## an O vacancy with 2 N in place of 2 O beside it near the interface of amorphous HfO2 on amorphous In3GaZn2O8, 0.5 Å into the amorphous In3GaZn2O8 from interface 1
TASK results
remark: one site in one model; involves a charge at which two N have bonded as N2 or its anion; the defect moves or rebonds away from this site; the same calculation in HSE06 missed its lab check
transition level above valence band of amorphous In3GaZn2O8 (+6/+5): 1.05 eV